WC gives RhSc<sub>3</sub> (space group Pnma, No. 62) a near-Fermi-level density of states (DOS, window half-width ≈ 0.4 eV) of 1.061 states/eV per atom.
r2SCAN predicts that a neutral Nb vacancy (site 2 of 4) in TaNb4TiC3 (space group Cm) (36-atom cell, from the pure elements) has an energy of formation of 4.97 eV.
r²SCAN+rVV10 predicts that Sb<sub>Si</sub> (site 1 of 2) in two-layer pseudowollastonite (monocalcium silicate) (site fraction 1/6) has a total spin moment per cell of 1 μ_B and a largest atomic spin magnetic moment of 0.265 μ_B.
HSE06 predicts that a (11-20)-oriented ordered Cs<sub>1.5</sub>Rb<sub>1.5</sub>Bi surface (space group P3m1, No. 156) (t<sub>film</sub> = 16.1 Å) (remark: doubtful) has a calculated energy gap of 0.25 eV.
r2SCAN predicts that Vac<sub>Se</sub><sup>0</sup> in a sheet of ordered HfS<sub>1.6</sub>Se<sub>0.4</sub> (30-atom supercell) has a geometric thickness (center to center of the outermost atoms) of 3.246 Å, an average outward displacement of the defect's nearest neighbors of 0.364 Å and a max. displacement of host atoms of 0.369 Å.
PBEsol gives WMo9 (space group P4/mmm) a V/N of 15.4 Å³/atom.
HSEsol gives a (11-20)-oriented La<sub>2</sub>RbCsO<sub>4</sub> surface (space group P-6m2, No. 187) (t<sub>film</sub> = 3.7 Å) a calculated smallest valence-to-conduction band gap at the same k-point of 3.080 eV.
SevenNet-0 (machine-learned potential) gives AgMgRbTe<sub>2</sub> (space group I-4m2, No. 119) an elastic constant C<sub>44</sub> of 3.58 GPa, a ν<sub>H</sub> of 0.301, a longitudinal sound speed in the polycrystalline material of 2.023 km s⁻¹, an aggregate shear-wave velocity V<sub>S</sub> of 1.078 km s⁻¹ and a Debye temperature Θ<sub>D</sub> from the average sound velocity of 111.2 K.
SevenNet-l3i5 (machine-learned potential) predicts that a neutral Al interstitial in LaIrAl6 (space group P4/mmm) (32-atom cell, from the pure elements) has an energy of formation of -0.25 eV.
r2SCAN predicts that a (110)-oriented ordered NbW<sub>0.8</sub>Mo<sub>0.2</sub> surface (space group P4/mmm, No. 123) (t<sub>film</sub> = 4.5 Å) has an average nearest-neighbor distance of 2.649 Å, a film thickness t from the outermost nuclear positions of 2.442 Å and a shortest nearest-neighbor distance of 2.639 Å.
PBEsol predicts that the (110) surface of Sc3CoZn2 (space group P4/mmm) (4.5 Å film) (remark: doubtful) has a largest atomic spin magnetic moment of 0.000 μ_B.
HSE06 gives GaAu (space group Pnma, No. 62) (remark: doubtful: it relaxed to a cell whose proportions differ from the given one's by over 8%) a near-Fermi-level density of states (DOS, window half-width ≈ 0.4 eV) of 0.217 states/eV per atom.
r2SCAN predicts that a (100)-oriented ZrSc<sub>4</sub>N<sub>4</sub> surface (space group I4/m, No. 87) (t<sub>film</sub> = 10.7 Å) has a near-Fermi-level density of states (DOS, window half-width ≈ 0.2 eV) of 0.368 states/eV per atom.
PBEsol predicts that a (001)-oriented Mo<sub>2</sub>WO<sub>6</sub> surface (space group P4<sub>2</sub>/mnm, No. 136) (t<sub>film</sub> = 8.1 Å) has a near-Fermi-level density of states (DOS, window half-width ≈ 0.2 eV) of 0.430 states/eV per atom.
PBEsol gives a neutral O interstitial in Ta5NbAs3P3 (space group P3m1) (36-atom cell, from the pure elements) an energy of formation of -2.16 eV.
PBEsol gives a (100)-oriented Cu2Sb-type manganese aluminum germanide surface (t<sub>film</sub> = 7.7 Å) an electron work function of 4.66 eV.
SG4 predicts that SrAu2SiTe3Se (space group P1) has a V/N of 28.8 Å³/atom.
r²SCAN+SOC gives a (101)-oriented scheelite strontium tungsten oxide surface (t<sub>film</sub> = 14.8 Å) (remark: doubtful: it includes the strain energy of another functional's geometry) a surface energy of 0.66 J/m².
PBEsol predicts that the (100) surface of YGe3 (space group Cmcm) (6.0 Å film) has a calculated energy gap of 0.00 eV.
HISS predicts that AlCrIn<sub>2</sub>O<sub>6</sub> (space group R3, No. 146) (remark: doubtful) has a calculated maximum gap around the Fermi energy of 4.917 eV.
PBEsol gives Zn<sub>Pt</sub><sup>0</sup> (site 3 of 3) in Zn<sub>2</sub>AuPt<sub>5</sub> (space group Pbam, No. 55) (32-atom supercell) a near-Fermi-level density of states (DOS, window half-width ≈ 0.4 eV) of 0.680 states/eV per atom.
r2SCAN gives CoSiGe (space group F-43m, No. 216) a mass density of 6.566 g cm⁻³, an average nearest-neighbor distance of 2.358 Å, a mean Si–neighbor distance (4 nearest neighbors) of 2.358 Å and a mean Ge–neighbor distance (4 nearest neighbors) of 2.358 Å.
AM05 gives HfCrAs (space group P31m) a near-Fermi-level density of states (DOS, window half-width ≈ 0.4 eV) of 0.754 states/eV per atom.
r²SCAN+rVV10 gives the (110) surface of PtHg (space group P4/mmm) (4.2 Å film) a surface energy of 1.25 J/m².
PET-OMat-S+D3(BJ) (machine-learned potential) gives Sn substituting for Sb in Bi2Sb2STe5 (space group P-1) (1 in 6) a ΔE<sub>sub</sub> of -0.41 eV.
PBEsol predicts that Ga substituting for Si (site 4 of 4) in PtSi4P4 (space group P1) (1 in 16) has a ΔE<sub>sub</sub> of -0.23 eV.
r²SCAN+SOC gives Vac<sub>Zn</sub><sup>0</sup> in ZnRu<sub>5</sub>Ta<sub>4</sub> (space group P4/mmm, No. 123) (40-atom supercell) a near-Fermi-level density of states (DOS, window half-width ≈ 0.4 eV) of 0.768 states/eV per atom.
PBEsol gives Cu<sub>Ca</sub> in MoCa<sub>6</sub>O<sub>8</sub> (space group I4/mmm, No. 139) (site fraction 1/12) a ΔE<sub>sub</sub> of 4.73 eV.
r2SCAN predicts that the (11-20) surface of Sc3S2 (space group R-3m) (7.1 Å film) has an average nearest-neighbor distance of 2.497 Å, a film thickness t from the outermost nuclear positions of 5.703 Å and a shortest nearest-neighbor distance of 2.446 Å.
PET-OMAD-S (machine-learned potential) predicts that PdCsBr<sub>3</sub> (space group C2/c, No. 15) has an E<sub>form</sub> of -1.04 eV/atom.
vdW-DF-C09 gives a 2D sheet of PdCr<sub>2</sub>Te<sub>6</sub> (space group P-31m, No. 162) (1L) a near-Fermi-level density of states (DOS, window half-width ≈ 0.2 eV) of 0.401 states/eV per atom, a spin polarization P close to the Fermi level of 51.29 % and a largest atomic spin magnetic moment of 2.775 μ_B.
PBEsol predicts that P<sub>As</sub> (site 2 of 3) in Cu<sub>3</sub>MnSr<sub>2</sub>As<sub>4</sub> (space group P-4m2, No. 115) (site fraction 1/16) (remark: not the ground state) has a near-Fermi-level density of states (DOS, window half-width ≈ 0.4 eV) of 0.361 states/eV per atom, a spin polarization P close to the Fermi level of -15.28 %, a total spin moment per cell of 17.43 μ_B and a largest atomic spin magnetic moment of 3.712 μ_B.